First-principles data

gas-phase ion-pair formation e⁻ + GaMe2I → GaMeI⁺ + CH3⁻ + e⁻
functional: B2GP-PLYP-D3(BJ)//ωB97X-D3(BJ)
remark: not checked against measurements
thermodynamic threshold energy at 0 K: 9.77 eV

gaseous AlH(SiH3), name: hydrido(silyl)aluminium
functional: binary-encounter-Bethe (BEB) theory on Hartree-Fock orbitals with an ωB97M-V threshold
remark: not checked against measurements
⟨σ$_{ion}$ v⟩ for Maxwellian electrons at kT_e = 2 eV: 8.5e-16 m³/s
⟨σ$_{ion}$ v⟩ for Maxwellian electrons at kT_e = 3 eV: 4.6e-15 m³/s
⟨σ$_{ion}$ v⟩ for Maxwellian electrons at kT_e = 5 eV: 2.1e-14 m³/s
⟨σ$_{ion}$ v⟩ for Maxwellian electrons at kT_e = 10 eV: 8.5e-14 m³/s

one N atom replacing one O atom in amorphous In-Ga-Zn oxide (In:Ga:Zn atomic ratio 1:1:2), charge +1, as N bonded to an O, with O bonded to Zn at 2.11 Å, In at 2.23 Å, Zn at 2.41 Å, and N bonded to Zn at 2.03 Å, Zn at 2.10 Å, In at 2.18 Å
functional: DFT-r2SCAN
remark: a learned potential made the glass
oxygen–nitrogen bond length: 1.543 Å
highest harmonic LVM wavenumber of the defect in a rigid host: 709 cm⁻¹
Bader charge of that O: -0.91 e
Bader charge of that N: -0.85 e

bare amorphous Al$_{2}$O$_{3}$ surface, methoxo(methyl)bis(methylcyclopentadienyl)hafnium adsorbed, surface cell area 1.11 nm²
functional: transition-state theory on rev-vdW-DF2//r2SCAN+rVV10
remark: this method missed its lab check on desorption; one patch of a glass that a learned potential made; the adsorbed molecule has a nearly broken bond
Arrhenius E$_{a}$ for molecular desorption at 250 °C: 2.35 eV
decadic logarithm of the molecular desorption rate constant in s⁻¹ at 150 °C: -7.2
decadic logarithm of the molecular desorption rate constant in s⁻¹ at 250 °C: -1.8
decadic logarithm of the molecular desorption rate constant in s⁻¹ at 350 °C: 1.8
decadic logarithm of the molecular desorption rate constant in s⁻¹ at 450 °C: 4.4